Simulation summary

Compound; Space group; System; Method; Remark; Result
monoclinic zirconium(IV) oxide; -; substitutional N on the O site, at the O site with 3 Zr neighbors (average distance 2.09 Å), spin moment 0 μB in the +3 charge state and 1 μB in the +2 charge state, with the +2 charge state in a metastable structure; DFT-HSE06; "one charge is never the lowest (negative U); the spin is unsure; a lower electronic state was found; one vibration describes it poorly; from an extrapolated curve; such values missed their lab check"; Huang-Rhys parameter for charge state +2, from the relaxed geometry of charge state +3 110
a single Nb adatom on Pt(111); -; -; r2SCAN+rVV10; "this method missed its lab check on metal adatoms; the program warned about an electronic state"; energy of adsorption from the free atom (negative for stable adsorption) -7.006 eV
iridium (Ir); Fm3̄m, no. 225; foreign Mn atom on the (111) crystal face, Mn_ad bound to the close-packed B-step with a triangular microfacet, one adatom per 8.1 Å step length, non-reconstructed (332) vicinal slab, 12.5 Å terraces; DFT-PBEsol; -; "Δz above the unrelaxed step-edge atoms -0.18 angstrom; Δx from the unrelaxed step edge (+x towards the lower terrace) 2.19 angstrom; nearest Mn–Ir separation 2.48 angstrom"
GaP (F-43m) with C on 6.25% of the Ga sites (1.5×10²¹ cm⁻³); -; periodic array of neutral dopants, at the undoped r2SCAN lattice, no spin-orbit coupling; LAK on r2SCAN geometries; "not checked against measurements; one dopant per cell can't show mixed charge states"; number of delocalized host-band carriers per dopant atom 0.00
α-cristobalite SiO2(101) with 4.9 single silanols per nm²; -; "band of the O-H stretch of weakly hydrogen-bonded OH bonded to Si (the higher in wavenumber of 2 such; 3 modes per cell) at the reacting site before the step O-H* + Hf(OMe)4 → O-Hf(OMe)3* + MeOH, 1.6 nm² cell"; rev-vdW-DF2; not checked against measurements; infrared intensity per cell for polarization perpendicular to the surface 7.8 km/mol
P-for-Sc substitution at the coincidence-type interphase boundary between (111)-oriented Al₃Sc and (0001)-oriented Ru; -; minimum-energy site, one solute / 0.87 nm², 3:13 surface supercell match, θ = 16.1°, Ru strains 2.7% and 2.7%; DFT-r2SCAN; an idealized interface, with no sites tried inside the Ru; "closest P-Ru separation at the solute atom 2.23 angstrom; closest P-Al separation at the solute atom 2.42 angstrom; Bader charge of the P solute -1.18 e; P solute Voronoi volume 14.7 Å^3"
fluorinated wurtzite-phase ZnO(101̄0) carrying 11.9 F/nm²; -; "surface Zn atom (bonded to 2 F and O, and to F of the adsorbate; 1.2 Å below the adsorbate-free surface's top heavy atom; one of 2 alike) beside reacted ClF3 (split into ClF2 (on O and Zn) and F (on Zn)), 0.75 nm⁻² coverage"; PBEsol ΔSCF on r2SCAN+rVV10 geometries; "its lab check passed, but had no case like this; the surface is metastable, as it has a lower form; its calibration, in a metal, may not carry over; other products may be lower"; BE(Zn 2p3/2) relative to E_vac of the surface prior to adsorption (single-line experimental calibration) 1028.35 eV
bare molybdenum (110) substrate; -; band of the torsion of CH3 bonded to three Mo (one mode per cell) at the reacting site after the step OMe* → O* + CH3* (earlier: OMe is adsorbed alone), slab model with a cell area of 1.1 nm²; rev-vdW-DF2; "not checked against measurements; the product may have lower forms"; infrared intensity per cell for polarization perpendicular to the surface 0.0 km/mol
the first intermediate in the aqueous cleavage of the Si-O bond of Si(OH)3-OSi(OSiH3)3 (a cluster model of SiO2) by water; -; "3 further explicit waters, in pure water, associative path; at this point: adduct"; B3LYP-D4/C-PCM; -; Si–O distance to the leaving group 1.716 angstrom
gas-phase reaction WOCl₃F + HF → WOCl₂F₂ + HCl; -; -; PBE0-D3(BJ)//ωB97X-D3(BJ); the same calculation in ωB97M-V missed its lab check on activation energies; ΔH‡(298 K) relative to separated reactants on the singlet surface 19.8 kJ mol⁻¹
AlPt; P2₁3, no. 198; suspended (100)-oriented film, 0.73 nm in thickness,, 6-atomic-layer slab, both sides Al/Pt-terminated and cleaved 0.92 Å above the next Al/Pt plane, top side covered by an ordered O overlayer (4.2 atoms nm⁻²), at 300 K, current parallel to the less conductive in-plane <100> axis; RPBE on rescaled r2SCAN geometries; not checked against measurements; "ballistic conductance normalised to width 3.00 G₀/nm; area-specific ballistic conductance G_bal/A 0.313 ×10¹⁵ S/m²; ballistic conductance per unit area normalised by its bulk value 1.35; conductivity relative to bulk at the same constant relaxation time 0.787; ballistic conductance relative to the clean film along the same crystal direction 0.640"
Al(Me-amd) adsorbed on Al-terminated NiAl(100); -; Me-amd: N,N'-dimethylacetamidinate; rev-vdW-DF2; -; "minimum Al-Al bond length between adsorbate and surface 2.51 angstrom; shortest N–Al bond length between adsorbate and surface 1.99 angstrom; shortest C–Al bond length between adsorbate and surface 2.13 angstrom; intra-adsorbate Al–N bond length 2.00 angstrom; maximum C–N bond distance in the adsorbate 1.53 angstrom; length of the C–C bond in the adsorbed state 1.53 angstrom"